DFT results

At the TASK level, interstitial hydrogen near the interface of a HfO2 layer on In-terminated InAs(001) (4.7 Å into the amorphous HfO2 from interface 2, the lower cation-terminated (001) face of InAs against HfO2, bonded to 1 O at charge +1, bonded to 2 Hf at charge -1) (remark: one site in one model; shallow levels aren't counted) shows a sole stable charge state within the InAs band gap of 1 e.
At the r2SCAN meta-GGA level, a vacancy on an As site with H incorporated, near the interface of Al2O3 on InAs(001) with In termination (depth 2.0 Å in InAs from interface 1, upper cation-terminated InAs(001)/Al2O3 interface) (remark: one site in one model; shallow levels aren't counted; includes a wider rearrangement of the stack; its depth differs with its charge) shows a sole stable charge state within the InAs band gap of 2 e.